formula  case  method  remark  substitutional silicon energy relative to the most stable silicon state there [eV]
Si migration along the Ti-terminated Ir(111)/TiN(111) coincidence interface  16:13 coincidence cell, rotation angle 13.9°, TiN strained by 0.8% and 0.8%  r²SCAN  this method missed its lab check; an idealized interface  0.00